r2SCAN meta-GGA predicts that Ir3Y2Zn (space group R-3m) has a lattice constant a of 5.497 Å, a c of 12.19 Å, a ρ_calc of 12.81 g/cc and a mean distance to the closest neighbouring atom of 2.710 Å.
r2SCAN meta-GGA predicts that Al3In2P3Sb2 (space group R3m) (remark: doubtful: the gap is so narrow that the bands may be inverted) has an average electron effective mass of 0.14 m₀.
DFT (PBEsol) predicts that Mg2Cd3S3Se2 (space group R3m) (remark: without LO-TO splitting) has a highest optical phonon frequency at Γ of 354 cm-1.
SevenNet-0 (machine-learned potential) predicts that AlMn (space group Pm-3m) has an average volume per atom of 12.8 Å³/atom.
OFR2 gives LaCo3Al2 (space group P6/mmm) (remark: doubtful) an average volume per atom of 15.1 Å³/atom.
ωB97X predicts that Ga2AlPAs2 (space group P3m1) (at 2 GPa) has a calculated Eg of 6.28 eV.
r2SCAN meta-GGA predicts that FeNi2Te4 (space group C2/m) (at 2.5 GPa) (remark: without LO-TO splitting) has a highest optical phonon frequency at Γ of 220 cm-1.
DFT (PBEsol) gives ordered Hf0.5Zr0.5Au (space group P4mm) an elastic modulus C13 of 119.3 GPa, an elastic modulus C33 of 221.8 GPa, an elastic modulus C44 of 86.88 GPa, a direction-averaged ωp of 4.459 eV, an unscreened plasma energy in the basal plane of 4.666 eV and a Drude ħω_p (c-axis component) of 4.014 eV.